First-principles data

| formula | symmetry | system | theory | remark | result |
|---|---|---|---|---|---|
| ordered Ge1.5Si2.5C3 | P1, No. 1 | - | GFN1-xTB (tight binding) | - | electronic density of states near the Fermi level (within about 0.4 eV) 0.081 states/eV per atom |
| SrZn2O3 | Immm | Hg substituting for Zn, 1 in 18 | r2SCAN+D3(BJ) | - | energy of substitution 3.38 eV |
| rock-salt mercury polonide | - | - | PBEsol | - | electronic density of states near the Fermi level (within about 0.4 eV) 0.549 states/eV per atom |
| P2S7 | P-1 | Cl substituting for S (site 3 of 7), 1 in 28 | MGGAC | - | net spin magnetic moment per cell 1 μB; maximum site-projected spin moment 0.426 μB |
| EuGa2Al2 | I4/mmm | neutral Al vacancy, 25-atom cell, from the pure elements | PET-OMat-S (machine-learned potential) | - | ΔEf 0.74 eV |
| MgIn2Bi | P4/mmm | neutral C interstitial, 32-atom cell | GAM | - | electronic density of states near the Fermi level (within about 0.4 eV) 0.475 states/eV per atom |
| D024 TiPd3 | P63/mmc | Mg substituting for Ti (site 2 of 2), 1 in 12 | PBEsol | doubtful | energy of substitution -0.05 eV |
| O3-sodium titanium disulfide | - | (11-20) facet, 6.9 Å thick layer | HSE06 | - | E_vac − E_VBM 3.92 eV |